DFT results

Ag4AuIn(100) (space group #65), d_slab = 8.2 Å
functional: BEEF-vdW
remark: doubtful: it includes the strain energy of another functional's geometry
E_surf: 0.7 J/m^2

RuTaZr(100) (space group #107), d_slab = 11.1 Å
functional: MACE-MPA-0 (machine-learned potential)
E_surf: 2.3 J/m^2